Relaxed structures from a DFT study of SiH(NMe2)3 adsorbed on bare TiN(111), ending in Ti

They can include metastable forms and reference structures, such as a clean host or a free molecule. Learned potentials proposed many of the starting structures, and made any amorphous part.

A slab (C6H19N39O12SiTi48, net moment 4.3 μB), relaxed in vdW-DF2 with the first 48 atoms held:
125
Lattice="10.6041 0 0 -5.3021 9.1834 0 0 0 29.7192" pbc="T T F"
O 1.768 0 5.124
O 7.069 0 5.124
O -0.883 1.531 5.124
O 4.418 1.531 5.124
O 1.768 3.061 5.124
O 7.069 3.061 5.124
O -0.883 4.592 5.124
O 4.418 4.592 5.124
O -3.535 6.122 5.124
O 1.768 6.122 5.124
O -0.883 7.653 5.124
O 4.418 7.653 5.124
Ti 3.534 0 6.098
Ti 8.837 0 6.098
Ti 0.883 1.531 6.098
Ti 6.186 1.531 6.098
Ti -1.768 3.061 6.098
Ti 3.534 3.061 6.098
Ti 0.883 4.592 6.098
Ti 6.186 4.592 6.098
Ti -1.768 6.122 6.098
Ti 3.534 6.122 6.098
Ti -4.418 7.653 6.098
Ti 0.883 7.653 6.098
N 0 0 7.348
N 5.302 0 7.348
N 2.651 1.531 7.348
N 7.953 1.531 7.348
N 0 3.061 7.348
N 5.302 3.061 7.348
N -2.651 4.592 7.348
N 2.651 4.592 7.348
N 0 6.122 7.348
N 5.302 6.122 7.348
N -2.651 7.653 7.348
N 2.651 7.653 7.348
Ti 1.768 0 8.597
Ti 7.069 0 8.597
Ti -0.883 1.531 8.597
Ti 4.418 1.531 8.597
Ti 1.768 3.061 8.597
Ti 7.069 3.061 8.597
Ti -0.883 4.592 8.597
Ti 4.418 4.592 8.597
Ti -3.535 6.122 8.597
Ti 1.768 6.122 8.597
Ti -0.883 7.653 8.597
Ti 4.418 7.653 8.597
N 3.534 0.004 9.857
N 8.842 0.008 9.862
N 0.884 1.537 9.871
N 6.192 1.535 9.858
N -1.762 3.063 9.87
N 3.531 3.061 9.861
N 0.879 4.585 9.867
N 6.188 4.594 9.857
N -1.765 6.12 9.862
N 3.535 6.124 9.856
N -4.417 7.66 9.859
N 0.884 7.651 9.857
Ti 0.014 0.009 11.143
Ti 5.305 0.001 11.116
Ti 2.644 1.534 11.147
Ti 7.953 1.546 11.143
Ti 5.296 3.058 11.118
Ti -2.647 4.582 11.139
Ti 2.641 4.599 11.112
Ti 0.01 6.115 11.133
Ti 5.299 6.13 11.12
Ti -2.65 7.648 11.12
Ti 2.655 7.654 11.119
Ti -0.011 3.043 11.172
N 1.77 0.004 12.403
N 7.071 0.006 12.378
N -0.881 1.538 12.421
N 4.421 1.526 12.373
N 1.757 3.046 12.414
N 7.074 3.065 12.403
N -0.897 4.583 12.399
N 4.422 4.596 12.367
N -3.527 6.124 12.377
N 1.774 6.145 12.381
N -0.881 7.653 12.374
N 4.426 7.667 12.373
Ti 3.556 0 13.501
Ti 6.164 1.543 13.498
Ti 3.552 3.095 13.51
Ti 0.898 4.583 13.529
Ti 6.181 4.61 13.498
Ti -1.754 6.146 13.513
Ti 3.53 6.118 13.505
Ti -4.411 7.641 13.504
Ti 0.881 7.672 13.509
Ti 3.532 9.167 13.488
Ti -1.769 3.086 13.648
Ti 0.892 1.515 13.662
H 2.676 4.607 14.486
Si 0.064 3.315 15.822
N 0.937 1.64 16.015
N 8.803 3.099 16.003
H 8.37 1.005 16.206
H 2.781 2.748 16.199
H -1.918 5.239 16.237
H 10.059 0.105 16.279
H 1.332 5.915 16.27
H 2.942 0.989 16.363
H 7.135 4.386 16.354
C 2.31 1.85 16.601
H 7.036 2.078 16.584
C -2.406 4.338 16.611
C 0.38 0.445 16.732
C 8.12 1.949 16.678
H -4.205 8.805 16.653
N 0.545 4.219 17.257
C 1.222 5.519 17.279
H 8.369 1.901 17.747
H 2.257 1.955 17.691
H -2.309 4.324 17.704
H 2.226 5.443 17.726
H 0.212 0.655 17.797
H 0.647 6.251 17.867
H -0.209 2.749 18.595
C 0.306 3.711 18.616
H 1.248 3.575 19.168
H -0.314 4.41 19.197
